First-principles data

* Ru(0001) with a (2×2) overlayer of 0.25 ML O in hcp hollow sites, tricarbonyl(trimethylenemethane)ruthenium adsorbed on a full inhibitor layer of aniline (bound by aniline → C6H6N* + ½ H2; 4.0 per nm²), 1.76 nm² surface unit cell, gas-phase pressure of 10 Pa: transition-state theory on optB88-vdW//r²SCAN+rVV10 (remark: not checked against measurements; with estimated vibrations) log10 θeq of the intact molecule at 250 °C, neglecting reactions -8.4
* bare amorphous HfO2 substrate, reaction Hf(NMe2)4 → Hf(NMe2)3* + NMe2* (Hf(NMe2)4 = tetrakis(dimethylamido)hafnium) at a full inhibitor layer of butanethiol (bound by BuSH → C4H9S* + H*; 0.8 per nm²), slab cell with a surface area of 1.19 nm²: optB88-vdW//r²SCAN+rVV10 (remark: not checked against measurements; one patch of a glass that a learned potential made) final-state energy with products adsorbed, relative to reactants at infinite separation -2.34 eV
* amorphous TiO2 with an OH density of 4.1 nm⁻² and an adsorbed O-Mo(CO)3(cht·H)* left by O-H* + Mo(cht)(CO)3, reaction Mo(CO)3(cht·H)* + H2 → MoH(CO)3(cht·H)* + H* (with that H on an atom that held the fragment), 1.46 nm² surface unit cell, gas-phase pressure of 10 Pa: transition-state theory on r²SCAN+rVV10 (remark: not checked against measurements; a higher saddle may lie on the way; one patch of a glass that a learned potential made; with estimated vibrations) Arrhenius activation energy for reaction from the adsorbed state (250 °C) 0.99 eV, log10 of the attempt frequency for reaction from the adsorbed state in s⁻¹ at 250 °C 17.2, log10 of the first-order rate constant for reaction of the adsorbed species, in s⁻¹, at 250 °C 7.6, base-10 logarithm of the reverse rate coefficient in s⁻¹ at 250 °C 5.2, base-10 logarithm of the per-site forward rate in s⁻¹ at 250 °C, assuming no reverse reaction -1.0
* a-Si3N4 with 4.3 NH2/nm² and 4.3 NH/nm², bis(1-dimethylamino-2-propoxo)copper adsorbed, slab cell with a surface area of 2.33 nm²: transition-state theory on optB88-vdW//r²SCAN+rVV10 (remark: not checked against measurements; one patch of a glass that a learned potential made; the slab has a lower form) Arrhenius E_des for intact molecular desorption at 250 °C 1.37 eV, common logarithm of k_des in s⁻¹ for the molecularly adsorbed species leaving intact at 150 °C 2.2, common logarithm of k_des in s⁻¹ for the molecularly adsorbed species leaving intact at 250 °C 5.4, common logarithm of k_des in s⁻¹ for the molecularly adsorbed species leaving intact at 350 °C 7.5, common logarithm of k_des in s⁻¹ for the molecularly adsorbed species leaving intact at 450 °C 9.0
* amorphous WO3 with 4.1 OH per nm² (a model of tungsten's native oxide), reaction C5H13O2Si* + H2 → C5H14O2Si + H* at a full inhibitor layer of trimethoxy(propyl)silane (bound by Si(nPr)(OMe)3 + H* → SiC5H13O2* + CH4O; 2.0 per nm²), 1.46 nm² cell: HSE06-D3(BJ)//r²SCAN+rVV10 (remark: r2SCAN+rVV10 missed its lab check on layers' densities and losses; one patch of a glass that a learned potential made) final-state energy with products adsorbed, relative to reactants at infinite separation 1.11 eV, reaction energy including product desorption, relative to the separated reactants 2.10 eV, ΔE_des (gaseous product) 0.99 eV
* TiN (100), bare, reaction Mo(CO)6 → Mo(CO)5* + CO* at a full inhibitor layer of pivalic acid (bound by tBuCOOH → C5H9O2* + ½ H2; 3.9 per nm²), 1.78 nm² surface unit cell, gas-phase pressure of 10 Pa: transition-state theory on optB88-vdW//r²SCAN+rVV10 (remark: not checked against measurements; from a constrained structure, not a true saddle; its electronic state is in doubt; the final products' energy is unknown; the reference layer relaxed to a lower form; with estimated vibrations) log10(net TOF / s⁻¹) at 150 °C, without competing reactions -67.2, log10(net TOF / s⁻¹) at 250 °C, without competing reactions -54.7, log10(net TOF / s⁻¹) at 350 °C, without competing reactions -46.2
* bare Cu(100), reaction Hf(NMe2)4 → C8H23HfN4* + H* (by C-H scission; Hf(NMe2)4 = tetrakis(dimethylamido)hafnium) at a full inhibitor layer of aniline (bound by aniline → C6H6N* + ½ H2; 3.9 per nm²), less one molecule per cell,, 1.01 nm² cell: rev-vdW-DF2//r²SCAN+rVV10 (remark: not checked against measurements; from a constrained structure, not a true saddle; the inhibitors move aside, over an unknown barrier) ΔETS (vs. separated reactants) 0.38 eV, activation barrier from the adsorbed state 1.31 eV
* clean W(110) surface, reaction [C4H10O3P]H* + MoF6 → [C4H10O3P]MoF5* + HF at a full inhibitor layer of butylphosphonic acid (bound by BuPO3H2 → PC4H10O3* + ½ H2; 5.4 per nm²), 1.48 nm² surface unit cell, gas-phase pressure of 10 Pa: transition-state theory on optB88-vdW//r²SCAN+rVV10 (remark: not checked against measurements; an unconfirmed saddle; each molecule is taken to wait as the bound ion; its electronic state is in doubt; with estimated vibrations) decadic logarithm of the reaction probability per incident molecule at 400 °C 0.0
* (0001)-oriented 4H-SiC whose topmost Si atoms each carry one chemisorbed H, reaction Mo(PhEt)2 → Mo(PhEt)* + PhEt (Mo(PhEt)2 = bis(ethylbenzene)molybdenum), 0.98 nm² surface unit cell, gas-phase pressure of 10 Pa: transition-state theory on r²SCAN+rVV10 (remark: this method missed its lab check on sticking probabilities; a lower path may exist; a structure isn't fully relaxed; on the hexagonally stacked one of this polytype's two terraces) decadic logarithm of the reaction probability per incident molecule at 250 °C -19.5
* hydroxyl-covered wurtzite ZnO(0001) (bridging OH coverage 5.6 nm⁻²), tricarbonyl(trimethylenemethane)ruthenium adsorbed on a full inhibitor layer of (dimethylamino)trimethylsilane (bound by SiMe3(NMe2) + H* → SiC3H9* + C2H7N; 2.8 per nm²), less one molecule per cell,, slab cell with a surface area of 1.44 nm²: r²SCAN+rVV10 (remark: the polar slab has an unscreened field) shortest adsorbate–surface O–H distance (O of the adsorbate, H of the surface) 2.29 angstrom, height of the precursor Ru atom above the topmost heavy atom of the undisturbed layer 0.9 angstrom, net Bader charge on the adsorbed molecule -0.04 e
* bare amorphous Al2O3 substrate, bis(ethylcyclopentadienyl)ruthenium adsorbed on a full inhibitor layer of aniline (bound by aniline → C6H6N* + H*; 2.7 per nm²), 1.11 nm² surface unit cell, gas-phase pressure of 10 Pa: transition-state theory on HSE06-D3(BJ)//r²SCAN+rVV10 (remark: not checked against measurements; one patch of a glass that a learned potential made; with estimated vibrations) log10 θeq of the intact molecule at 250 °C, neglecting reactions -1.3
* bare Cu(111) surface relative to amorphous SiO2 with 4.1 OH nm⁻², initial uptake of Co(CO)3(NO) with no inhibitor, 10 Pa precursor partial pressure: transition-state theory on r²SCAN+rVV10 (no better than guessing on published processes) (remark: this method missed its lab check on sticking probabilities; first steps on ideal surfaces, not a film's selectivity; one patch of a glass that a learned potential made; the slab has a lower form; this approach missed its lab check on selectivity) log10 of the relative uptake rate on Cu(111) versus SiO2 at 150 °C 14.7
* bare Si-Co-Si-terminated CoSi2(111) surface, reaction Hf(NMe2)4 → C8H23HfN4* + H* (by C-H scission; Hf(NMe2)4 = tetrakis(dimethylamido)hafnium) at a full inhibitor layer of butanethiol (bound by BuSH → C4H9S* + H*; 3.6 per nm²), 1.10 nm² surface unit cell, gas-phase pressure of 10 Pa: transition-state theory on optB88-vdW//r²SCAN+rVV10 (remark: not checked against measurements; a product has no bond to the surface, and might desorb; assumes that the H is carried off; from a constrained structure, not a true saddle; with estimated vibrations) log10(net TOF / s⁻¹) at 150 °C, without competing reactions -21.1, log10(net TOF / s⁻¹) at 250 °C, without competing reactions -18.7, log10(net TOF / s⁻¹) at 350 °C, without competing reactions -17.1
* clean Rh(111) surface, reaction Ru(tmm)(CO)3 → C7H5O3Ru* + H* (by C-H scission; Ru(tmm)(CO)3 = tricarbonyl(trimethylenemethane)ruthenium) at a full inhibitor layer of aniline (bound by aniline → C6H6N* + ½ H2; 3.0 per nm²), less one molecule per cell,, 0.99 nm² surface unit cell, gas-phase pressure of 10 Pa: transition-state theory on optB88-vdW//r²SCAN+rVV10 (remark: not checked against measurements; its electronic state is in doubt; r2SCAN+rVV10's magnetism here may be an artefact; with estimated vibrations) Arrhenius activation energy for reaction from the adsorbed state (250 °C) 0.67 eV, log10 of the first-order rate constant for reaction of the adsorbed species, in s⁻¹, at 250 °C 4.9, base-10 logarithm of the reverse rate coefficient in s⁻¹ at 250 °C 7.2, decadic logarithm of the reaction probability per incident molecule at 250 °C -5.5
* (0001)-oriented hexagonal La2O3 with a hydroxyl-terminated surface carrying 10.0 OH sites per nm², MoCl5 adsorbed on a full inhibitor layer of butanethiol (bound by BuSH + OH* → C4H9S* + H2O; 5.8 per nm²), less one molecule per cell,, slab cell with a surface area of 1.20 nm²: r²SCAN+rVV10 (remark: not checked against measurements; the slab has a lower form; the surface has many forms, and lower ones may exist) adsorption energy of the intact molecule, negative when bound -0.84 eV
* clean TiSi2(001) with the C54 structure, reaction Hf(NMe2)4 → C8H23HfN4* + H* (by C-H scission; Hf(NMe2)4 = tetrakis(dimethylamido)hafnium) at a full inhibitor layer of acetic acid (bound by AcOH → C2H3O2* + H*; 3.2 per nm²), less one molecule per cell,, 1.57 nm² surface unit cell, gas-phase pressure of 10 Pa: transition-state theory on rev-vdW-DF2//r²SCAN+rVV10 (remark: not checked against measurements; the slab has a lower form; with estimated vibrations) Arrhenius activation energy for reaction from the adsorbed state (250 °C) 1.45 eV, log10 of the first-order rate constant for reaction of the adsorbed species, in s⁻¹, at 250 °C -0.8, base-10 logarithm of the reverse rate coefficient in s⁻¹ at 250 °C 12.5, decadic logarithm of the reaction probability per incident molecule at 250 °C -6.7
* clean Mo(110) surface, MoO2Cl2 adsorbed on a full inhibitor layer of iodoethane (bound by EtI → C2H5* + I*; 2.6 per nm²), slab cell with a surface area of 1.54 nm²: r²SCAN+rVV10 (remark: not checked against measurements; the inhibitors move aside, over an unknown barrier) adsorption energy of the intact molecule, negative when bound -2.76 eV
* θ-TaN(0001), with a full layer of NH in the places of the next N, reaction Mo(CO)6 → Mo(CO)5* + CO, 0.89 nm² cell, gas at 10 Pa: transition-state theory on rev-vdW-DF2//r²SCAN+rVV10 (remark: this method missed its lab check on sticking probabilities; a structure isn't fully relaxed; its electronic state is in doubt) Arrhenius activation energy for reaction from the adsorbed state (250 °C) 1.34 eV, log10 of the first-order rate constant for reaction of the adsorbed species, in s⁻¹, at 250 °C 1.0, decadic logarithm of the reaction probability per incident molecule at 250 °C -13.2
* bare Ru(0001) versus β-Si3N4(0001) with 6.0 Cl and 6.0 NH per nm², initial uptake of RuO4 with no inhibitor, 10 Pa precursor partial pressure: transition-state theory on r²SCAN+rVV10 (no better than guessing on published processes) (remark: this method missed its lab check on sticking probabilities; first steps on ideal surfaces, not a film's selectivity; the limits are for a further step that takes 1 s or no time; this approach missed its lab check on selectivity; uptake on Ru(0001) may be too high; uptake on chlorinated Si3N4 may be too low) lower limit of log10 of the uptake rate on Ru(0001) over that on chlorinated Si3N4 (350 °C) 16.4, upper limit of log10 of the uptake rate on Ru(0001) over that on chlorinated Si3N4 (350 °C) 17.6
* amorphous Si2N2O with 1.7 NH2, 3.4 OH and 3.4 NH per nm², reaction O-H* + Ru(PhEt)(Et-chd) → O-Ru(PhEt)(Et-chd·H)* (Ru(PhEt)(Et-chd) = (1-ethyl-1,4-cyclohexadiene)(ethylbenzene)ruthenium), 1.18 nm² cell, gas at 10 Pa: transition-state theory on r²SCAN+rVV10 (remark: this method missed its lab check on sticking probabilities; a lower path may exist; its edge-sharing tetrahedra may be unusually reactive; one patch of a glass that a learned potential made; the slab has a lower form) Arrhenius activation energy for reaction from the adsorbed state (250 °C) 1.53 eV, log10 of the attempt frequency for reaction from the adsorbed state in s⁻¹ at 250 °C 12.1, log10 of the first-order rate constant for reaction of the adsorbed species, in s⁻¹, at 250 °C -2.6, base-10 logarithm of the reverse rate coefficient in s⁻¹ at 250 °C 4.1, base-10 logarithm of the per-site forward rate in s⁻¹ at 250 °C, assuming no reverse reaction -8.4
* amorphous MoO3 with 4.1 OH per nm² (a model of molybdenum's native oxide), reaction O-H* + Ru(EtCp)2 → O-Ru(EtCp)* + EtCpH (Ru(EtCp)2 = bis(ethylcyclopentadienyl)ruthenium) at a full inhibitor layer of pyridine (bound by pyridine → C5H4N* + H*; 2.0 per nm²), less one molecule per cell,, 1.46 nm² cell: HSE06-D3(BJ)//r²SCAN+rVV10 (remark: not checked against measurements; one patch of a glass that a learned potential made) reaction energy including product desorption, relative to the separated reactants 1.45 eV
* amorphous SiO2 with 4.1 OH per 100 Å² of surface, H2O adsorbed on a full inhibitor layer of octylphosphonic acid (bound by OctPO3H2 + OH* → PC8H18O3* + H2O; 4.1 per nm²), slab cell with a surface area of 1.45 nm²: rev-vdW-DF2//r²SCAN+rVV10 (remark: r2SCAN+rVV10 missed its lab check on layers' densities and losses; one patch of a glass that a learned potential made; the reference surface relaxed to a lower form; the slab has a lower form) adsorption energy of the intact molecule, negative when bound -0.87 eV
* Si(100)-(2×1), with one H on each dimer atom, carrying the product of Si-H* + Ru(cymene)(chd) → Si-Ru(cymene)(chd·H)*, reaction Ru(cymene)(chd·H)* + H2 → Ru(chd·H)(H2)* + cymene (with further changes of bonds), 1.18 nm² surface unit cell, gas-phase pressure of 10 Pa: transition-state theory on r²SCAN+rVV10 (remark: not checked against measurements; a lower path may exist; the precursor's own reaction is doubtful; with estimated vibrations) log10 of the attempt frequency for reaction from the adsorbed state in s⁻¹ at 250 °C 11.0, log10 of the first-order rate constant for reaction of the adsorbed species, in s⁻¹, at 250 °C 0.3
* clean Pt(111) surface, reaction C6H15O3Si* → C6H14O3Si + H* at a full inhibitor layer of trimethoxy(propyl)silane (bound by Si(nPr)(OMe)3 → SiC6H15O3* + ½ H2; 1.8 per nm²), slab cell with a surface area of 1.67 nm²: transition-state theory on optB88-vdW//r²SCAN+rVV10 (remark: r2SCAN+rVV10 missed its lab check on layers' densities and losses) Arrhenius Ea,fwd at 250 °C 0.68 eV, log10 of the forward rate coefficient in s⁻¹ at 250 °C 7.3, base-10 logarithm of the reverse rate coefficient in s⁻¹ at 250 °C 9.9, Arrhenius activation energy for desorption of the gaseous product at 250 °C 1.49 eV, log10 k_des (k_des in s⁻¹) for the gaseous product at 250 °C 6.1
* OH/H-terminated Si0.5Ge0.5(100) (Si-OH and Ge-H on every dimer, alternating from side to side along the row), tetrakis(dimethylamido)hafnium adsorbed on a full inhibitor layer of (dimethylamino)trimethylsilane (bound by SiMe3(NMe2) + H* → SiC3H9* + C2H7N; 3.3 per nm²), less one molecule per cell,, slab cell with a surface area of 1.22 nm²: rev-vdW-DF2//r²SCAN+rVV10 (remark: not checked against measurements; one random arrangement of the alloy) adsorption energy of the intact molecule, negative when bound -0.64 eV